Simulation summary

Compound; Case; Method; Remark; Result
a-SiO2 with an OH site density of 4.1 sites/nm²; "reaction O-H* + MoO2Cl2 → O-MoO2Cl* + HCl at a full inhibitor layer of tris(dimethylamino)(methyl)silane (bound by SiMe(NMe2)3 + H* → SiC5H15N2* + C2H7N; 1.4 per nm²), 1.45 nm² of surface per supercell"; r2SCAN+rVV10; "one patch of a glass that a learned potential made; the slab has a lower form"; "TS bond length of the reacting H–Cl pair 1.79 Å; TS bond length of the reacting Mo–O pair 2.13 Å; reacting oxygen–hydrogen distance at the transition state, shortest of 3 1.04 Å; longest reacting O–H distance at the TS (of 3) 1.43 Å; TS bond length of the reacting Mo–Cl pair 2.54 Å"
a-Al2O3 with an OH site density of 7.2 sites/nm²; "reaction O-H* + MoCl5 → O-MoCl4* + HCl at a full inhibitor layer of methanesulfonic acid (bound by MeSO3H + OH* → CH3SO3* + H2O; 3.6 per nm²), 1.11 nm² of surface per supercell"; r2SCAN+rVV10; "a surface atom is drawn up, over an unknown barrier; an unconfirmed saddle; one patch of a glass that a learned potential made; other bonds change too; the slab has a lower form"; "TS bond length of the reacting H–Cl pair 1.53 Å; TS bond length of the reacting Mo–O pair 1.87 Å; TS bond length of the reacting O–H pair 1.24 Å; TS bond length of the reacting Mo–Cl pair 2.81 Å"